Simulation summary

Q: What does DFT (PBEsol) give for T2-phase NbNaO3?
A: The calculated band gap is 1.65 eV.
Measurements on NbNaO3 (perovskite, Pbcm) find a band gap of 3.3 eV.

Q: What does DFT (PBEsol) give for tetragonal HfO2 (+1.5% biaxial strain in the (001) plane) (remark: doubtful)?
A: The conduction-band effective mass is 0.73 m_e.

Q: What does DFT (LDA) give for Ti4CN3 (No. 47) (remark: doubtful: it includes the strain energy of another functional's geometry)?
A: The formation energy per atom is -1.95 eV/atom.

Q: What does r2SCAN+rVV10 give for YCl (No. 221)?
A: The atomic volume is 20.3 Å^3/atom.

Task: estimate the vdW-DF-cx result for MnCl2 (No. 12) (-1% uniaxial strain along [100]).
Answer: maximum site-projected spin moment 4.563 Bohr magnetons, strain energy 0.348 meV/atom and uniaxial stress σ (positive in tension) -0.521 GPa

Task: estimate the DFT (PBEsol) result for Sn2ZnNi (No. 164).
Answer: C13 53.58 GPa, C33 160.9 GPa, C44 47.64 GPa, isotropic Poisson ratio (VRH) 0.303, longitudinal sound speed in the polycrystalline material 4.192 km/s and shear sound speed (polycrystalline) 2.229 km/s

Q: What does MS2 give for a two-dimensional (2D) nanosheet of PbO?
A: The E_vac − E_CBM is 1.98 eV.

Q: What does PET-OMat-S (machine-learned potential) give for MnFeCo6 (P4/mmm)?
A: The lowest zone-center optical phonon frequency (negative if imaginary) is 148.7 cm⁻¹.

Task: estimate the DFT (LDA) result for a sheet of TiS2.
Answer: lowest zone-center optical phonon frequency (negative if imaginary) 193.8 cm⁻¹

Task: estimate the DFT (PBE) result for Ga5AlN6 (R3).
Answer: directionally averaged hole effective mass (harmonic mean) 0.451 m_e

Q: What does MACE-MPA-0 (machine-learned potential) give for PdPtGeSi (No. 26)?
A: The bulk modulus is 146 GPa.

Q: What does DFT (LDA) give for CsBa2PBr2 (P-6m2) (remark: doubtful)?
A: The average high-frequency dielectric constant is 5.205 and the long-wavelength index of refraction (isotropic average) is 2.281.